Ta4VN5 (P-6m2)
functional: PBEsol+DMFT
max. long-lived d moment (PM state): 0.059 μ_B
maximum short-time (τ = 0) d-shell moment: 1.686 μ_B

Sc6Au5Ag (Cmmm), (010) surface, 21.5 Å film
functional: HSE06
density of states within about 0.2 eV of the Fermi energy: 0.558 states/eV per atom

Co2AlSi2 (P-3m1), magnesium replacing silicon (Mg_Si), 16.7% Mg
functional: HSE06
density of states within about 0.4 eV of the Fermi energy: 0.359 states/eV per atom

lacunar spinel Ti4GaS8(001) surface, 14.8 Å film
functional: LDA
remark: doubtful: it includes the strain energy of another functional's geometry
γ_surf: 0.52 J/m^2

Al3BNP3(010) surface (Cm), 7.0 Å film
functional: HSE06
CBM depth below vacuum: 3.95 eV

PtNiGe2(010) surface (P2_1/m), 3.6 Å film
functional: PBEsol+DMFT
max. long-lived d moment (PM state): 0.086 μ_B
maximum short-time (τ = 0) d-shell moment: 0.998 μ_B
m*/m_band: 1.139

Ga4SbAs3 (Cm)
functional: r²SCAN
density: 5.357 g/cc
avg. NN distance rNN: 2.480 Å
a-axis length: 15.20 Å
lattice constant b: 4.079 Å
lattice parameter c: 7.063 Å
angle between the a and c axes of the conventional cell: 117.7 °

TiFeP(001) surface (Pnma), 13.4 Å film
functional: PBEsol+DMFT
max. long-lived d moment (PM state): 1.129 μ_B
maximum short-time (τ = 0) d-shell moment: 1.977 μ_B
m*/m_band: 1.830